Computed values

DFT-PBEsol predicts that Rh solute at the Σ19 (116)/[1-10] symmetrical tilt grain boundary of bcc Mo (one solute atom per 0.61 nm²) (remark: the same calculation in r2SCAN missed its lab check) has a lowest segregation energy, referenced to a substitutional site in bulk Mo (negative values favour segregation) of -1.57 eV.

RPBE//rev-vdW-DF2 gives the reaction Ni(CH2CHCH2)(Cp)* → Ni(CH2CHCH)(Cp)* + H* on Al/Ni-terminated NiAl(110) precovered with 10.7 H per nm² (0.94 nm² cell) (remark: the barrier may be too high, as the path starts above the reactants' lowest state) an apparent activation energy relative to the gas-phase reactant of 2.15 eV and a change in apparent activation energy relative to the clean surface, both measured from the gas phase of 0.58 eV.

DFT-r2SCAN gives Al at the Si position (AlSi) in nickel silicide NiSi2 (Fm-3m, no. 225) (rich limits set by the pure elements or spontaneous vacancies, ignoring other compounds) (remark: not checked against measurements) a solution energy of Al under Ni-rich conditions, relative to bulk Al of -1.10 eV and a solution energy of Al under Si-rich conditions, relative to bulk Al of -0.93 eV.

DFT-PBEsol predicts that the band of the umbrella of CH3 bonded to O (3 modes per cell) at the reacting site after the step O-H* + Si(nPr)(OMe)3 → O-Si(OMe)3* + C3H8 on (101)-oriented alpha-cristobalite SiO2 with 4.9 Q3 Si-OH surface sites per nm² (1.6 nm² cell) (remark: such values missed their lab check in r2SCAN+rVV10; the product may have lower forms) has an intensity-weighted centroid of the harmonic frequencies of 1411 cm^-1.

PBEsol ΔSCF on r2SCAN+rVV10 geometries predicts that an O atom (bonded to H and C; donating an H bond to O) of intact adsorbed acetic acid on fluorinated (001) surface of monoclinic HfO2 with a bridging F coverage of 7.6 nm⁻² (coverage 0.95 per nm²) (remark: its lab check passed, but had no case like this; one of several forms of this termination; the surface is metastable, as it has a lower form) has an O 1s binding energy (referenced to the vacuum level of the adsorbate-free surface, calibrated to one measured line) of 539.22 eV and a XPS chemical shift of O 1s from the substrate component of 2.70 eV.

harmonic transition-state theory on RPBE//rev-vdW-DF2 gives splitting of chemisorbed Rh(CH2CHCHCH) into a rhodium adatom and adsorbed CH2CHCHCH on Rh(100) a log10 of the forward rate constant in s⁻¹ at 200 °C of 7.7, a log10 of the forward rate constant in s⁻¹ at 300 °C of 8.5, a log10 of the forward rate constant in s⁻¹ at 400 °C of 9.1 and a log10(k_rev/s⁻¹) at 300 °C, per site at unit coverages of 8.9.

transition-state theory on HSE06-D3(BJ)//r2SCAN+rVV10 predicts that the reaction Si2H6(g) → SiH3* + SiH3* (dissociative adsorption; SiH3 goes to the In atom and SiH3 to the As atom) at two bonded surface atoms (bare In and bare As) on clean InAs(110) (1.57 nm² cell) (remark: r2SCAN+rVV10 missed its lab check on barriers) has a log10 r (r in s⁻¹ per free site), from the gas phase at 1 Torr and 400 °C of -3.1, a log10 r (r in s⁻¹ per free site), from the gas phase at 1 Torr and 550 °C of -2.2, a log10 r (r in s⁻¹ per free site), from the gas phase at 1 Torr and 700 °C of -1.5, a log k (base 10, s⁻¹) referenced to the adsorbed state, T = 400 °C of 2.0, a log k (base 10, s⁻¹) referenced to the adsorbed state, T = 550 °C of 3.8 and a log k (base 10, s⁻¹) referenced to the adsorbed state, T = 700 °C of 5.1.

HSE06 ΔSCF on r2SCAN geometries predicts that the K-H pair (K_Sn–H_i) in α-OSn (P4/nmm, no. 129) (charge 0, atom: O with 1 H at 0.98 Å, 3 Sn at 2.28 to 2.39 Å and 1 K at 2.79 Å, 1.0 Å from the defect) (remark: such values missed their lab check) has an O 1s BE shift vs. pristine crystal of 1.41 eV.

DFT-r2SCAN gives Pd on Al's site in wurtzite AlN (P63mc) (net spin 2 μB at charge +1 and 3 μB at charge 0) (remark: such energies were too low in their lab check) a vertical transition energy for radiative electron capture, initial charge state +1 of 3.50 eV, a vertical optical transition energy for electron ionization at q = 0 of 4.68 eV, an Eem^vert (h⁺ capture, initial q = 0) of 0.23 eV and a vertical optical transition energy for hole ionization at q = +1 of 1.41 eV.

HISS predicts that a near-interface H_i at the GaN(0001)/HfO2 interface (0.1 Å into the GaN from interface 2, the N face, (000-1), of GaN against HfO2, bonded to 1 N at charge +1, bonded to 2 Hf at charge -1) (remark: one site in one model; one charge is only metastable; the H stays a proton, with its electrons on the stack's own atoms; the same calculation in HSE06 missed its lab check) has an E(+1/0) − EV, with EV of GaN of 4.34 eV.

HSE06 on r2SCAN geometries gives an O atom (bonded to 2 In and 2 Zn at 2.00 to 2.30 Å) in amorphous In-Ga-Zn oxide (In:Ga:Zn = 1:2:1) (defect-free, quenched sample 6) (remark: such values missed their lab check; a learned potential made the glass) a C_Q (e²qQ/h) of ¹⁷O of 1.77 MHz.

DD-PBE0 on HSE06 geometries gives a Rh interstitial defect (Rh_i) in 4H-CSi (P63mc, no. 186) (4H polytype, charge 0, spin 1/2, about C1 symmetry, nucleus: Rh with 4 C at 1.96 to 2.21 Å and 6 Si at 2.14 to 2.57 Å, part of the defect, 1.96 Å from the atom with the most spin) a N↑ − N↓ in the atom's Voronoi cell of 0.248 electrons.

DFT-r2SCAN gives an O atom (bonded to 1 In and 3 Ga at 1.88 to 2.21 Å) in amorphous In-Ga-O with In:Ga = 1:5 (defect-free, quenched sample 6) (remark: such values missed their lab check; a learned potential made the glass) a C_Q (e²qQ/h) of ¹⁷O of -2.35 MHz and a quadrupole asymmetry parameter η of 0.72.

PBE0-D3(BJ)//ωB97X-D3(BJ) predicts that the gas-phase dissociative ionization e⁻ + RhCp(vtms)(CO) → Rh(vtms)(CO) + Cp⁺ + 2 e⁻ (vtms: vinyltrimethylsilane) (remark: not checked against measurements) has a thermochemical threshold Eth(0 K) of 11.69 eV.

rev-vdW-DF2 predicts that the reaction cyclo[CH2CHCHCHCHCH]* → C6H6* + H* on Si/Ti-terminated Ti5Si3(0001) (remark: not checked against measurements; the program warned about an electronic state) has a ΔrE for separately adsorbed species of -1.25 eV.

LAK on r2SCAN geometries predicts that an O atom (bonded to 4 Zn; 3.14 Å from the defect) at an O vacancy (charge 0; the missing O was bonded to 1 In and 2 Zn; nearest metals Zn at 1.6 Å, Zn at 1.6 Å, In at 1.9 Å, Zn at 3.3 Å and Zn at 3.4 Å) in amorphous In-Zn-O with In:Zn = 1:2 (remark: such values missed their lab check; a learned potential made the glass) has a C_Q (e²qQ/h) of ¹⁷O of 2.27 MHz.